| compound | space group | method | cell volume per atom [Å³ per atom] |
|---|---|---|---|
| hexagonal SrAlSi | P-6m2, #187 | PET-MAD-S 1.6 (machine-learned potential) | 24.8 |
| tetragonal TiSiSe | P4/nmm, #129 | LDA | 15.4 |